{"compound": "Tm₂Te₄SO₁₄", "space_group": "P1̄", "method": "DFT (r2SCAN)", "nearest neighbours (S–O) [Å]": 1.47, "nearest neighbours (Te–O) [Å]": 1.84, "nearest neighbours (Tm–O) [Å]": 2.12}
{"compound": "IrRhMgGe", "space_group": "F4̄3m", "method": "DFT (r2SCAN)", "nearest neighbours (Mg–Ir) [Å]": 2.63, "nearest neighbours (Mg–Rh) [Å]": 2.63, "nearest neighbours (Rh–Ge) [Å]": 2.63}
{"compound": "AuPt₂Y", "space_group": "P4/mmm", "method": "DFT (r2SCAN)", "nearest neighbours (Pt–Au) [Å]": 2.91, "nearest neighbours (Y–Pt) [Å]": 2.91}
{"compound": "Be₄Na₃RbCl₁₂", "space_group": "R32", "method": "r²SCAN+rVV10", "nearest neighbours (Be–Cl) [Å]": 1.92, "nearest neighbours (Na–Cl) [Å]": 2.71, "nearest neighbours (Rb–Cl) [Å]": 3.28}